First-principles data

| compound | space group | functional | shear modulus [GPa] | Young's modulus [GPa] | Poisson ratio | density [g/cm³] | hydrostatic bulk modulus [GPa] | universal anisotropy index |
|---|---|---|---|---|---|---|---|---|
| In3Pd4Ti2 | C2/m, #12 | DFT (r2SCAN) | 27.9 | 77.9 | 0.39 | 9.24 | 117 | 2.3 |
| AlNbO4 (aluminum niobate) | C2/m, #12 | DFT (r2SCAN) | 73.8 | 196 | 0.33 | 4.32 | 193 | 0.27 |
| NTa2Zr | P4/nmm, #129 | DFT (r2SCAN) | 81.2 | 216 | 0.33 | 12.6 | 215 | 0.46 |
| Sc2Ti2N3 | C2/m | DFT (r2SCAN) | 138 | 333 | 0.21 | 4.50 | 189 | 0.18 |
| Au4CaSc2Zn | R-3m, #166 | DFT (r2SCAN) | 14.4 | 39.9 | 0.39 | 10.3 | 51.5 | 13 |
| ZrMn6GaSn5 | P-6m2 | DFT (r2SCAN) | 55.1 | 131 | 0.19 | 7.63 | 69.5 | 0.06 |
| AlCScZr2 | P4/mmm, #123 | DFT (r2SCAN) | 96.3 | 232 | 0.20 | 4.84 | 130 | 0.16 |
| La2Ir4AgGe3 | P-4m2 | DFT (r2SCAN) | 46.4 | 127 | 0.36 | 12 | 155 | 0.06 |